Computed values

1. CdHf2MgO10Ti2 (Cm): MACE-MPA-0 (machine-learned potential) formation energy from the elements -3.09 eV per atom
2. CoCrCuS4 (P222): LDA (remark: doubtful) mixing energy relative to Cu2CrS4 and Co2CrS4 in the P-42m structure 31.84 meV atom⁻¹
3. HfPd2Sr (P4/mmm), (110) surface, film thickness 9.6 Å: TM workfunction 2.93 eV
4. AgCr2S4 (C2/m): PET-OMat-S (machine-learned potential) formation energy from the elements -0.53 eV per atom
5. ScIn3GaN5 (R3m): GGA-PBEsol CBM effective mass 0.10 m_0
6. Al2SiTe (I-42d), (110) surface, film thickness 14.7 Å: LDA (remark: doubtful: it includes the strain energy of another functional's geometry) surface energy γ 0.78 J/m^2
7. 2H-tantalum disulfide (P63/mmc), lanthanum substituting for tantalum, 1 in every 8 substituted: HSE06+D3(BJ) (remark: doubtful: the cells may differ in a second way, such as a distortion that only some of them made, so their differences needn't come from the stated change) mean density of states in a window of roughly ±0.4 eV centred on EF 0.267 states/eV per atom
8. Cu3NiPdSc (R3m): MS2 mean density of states in a window of roughly ±0.4 eV centred on EF 0.460 states/eV per atom